Simulation summary

Task: estimate the HSE06 result for the (11-20) surface of CsRbZn2P2 (P-3m1) (6.1 Å film).
Answer: theoretical E<sub>g</sub> (direct) 1.693 eV

Q: What does HISS give for a (010)-oriented surface of barium strontium oxide (BaSr<sub>4</sub>O<sub>5</sub>) (C2/m, No. 12) (7.3 Å film)?
A: The theoretical E<sub>g</sub> (direct) is 3.284 eV.

Task: estimate the HSEsol result for a (11-20)-oriented surface of francium niobium fluoride (FrNbF<sub>6</sub>) (R-3, No. 148) (12.2 Å film).
Answer: theoretical E<sub>g</sub> (direct) 7.417 eV

Q: What does OFR2 give for a Mg<sub>2</sub>Zn<sub>3</sub>S<sub>4</sub>Se(010) slab (Cm, No. 8) (5.9 Å film)?
A: The theoretical E<sub>g</sub> (direct) is 2.757 eV.

Q: What does rMS-RPBEl give for a (11-20) slab of trigonal K1 Li2 Lu1 Sb2 (P-3m1) (thickness t = 11.5 Å)?
A: The theoretical E<sub>g</sub> (direct) is 1.143 eV.

Q: What does PBEsol+D3(BJ) give for a CuBSSe(010) slab (Cc, No. 9) (3.6 Å film)?
A: The theoretical E<sub>g</sub> (direct) is 1.726 eV.

Q: What does HSE06 give for a Ga<sub>4</sub>NP<sub>2</sub>Sb(11-20) slab (P3m1, No. 156) (5.7 Å film)?
A: The theoretical E<sub>g</sub> (direct) is 1.346 eV.

Task: estimate the HISS result for a freestanding sheet of copper chromium selenide (Cu<sub>2</sub>CrSe<sub>4</sub>) (I-42m, No. 121) (2 layers).
Answer: theoretical E<sub>g</sub> (direct) 1.381 eV

Task: estimate the sX-LDA result for RhSbS (P2<sub>1</sub>3, No. 198).
Answer: theoretical E<sub>g</sub> (direct) 1.613 eV

Q: What does LDA give for a BaSrSbI(11-20) slab (R3m, No. 160) (9.8 Å film)?
A: The theoretical E<sub>g</sub> (direct) is 1.339 eV.

Task: estimate the HSE06 result for a Pb<sub>3</sub>CdS<sub>2</sub>Se<sub>2</sub>(11-20) slab (R-3m, No. 166) (10.4 Å film).
Answer: theoretical E<sub>g</sub> (direct) 1.226 eV

Q: What does HISS+SOC give for a (100)-oriented surface of scandium bismuth sulfide (ScBiS<sub>3</sub>) (P2<sub>1</sub>/m, No. 11) (12.2 Å film)?
A: The theoretical E<sub>g</sub> (direct) is 1.536 eV.